DFT results

r²SCAN gives Si replacing O (SiO) in wurtzite beryllia (remark: this charge state isn't settled) an off-center distance of the Si dopant, charge state +6 of 1.59 Å, a nearest-neighbour distance dNN of Si (neighbour: Be), charge +1 of 2.06 Å and an off-center distance of the Si dopant, charge state +1 of 0.11 Å.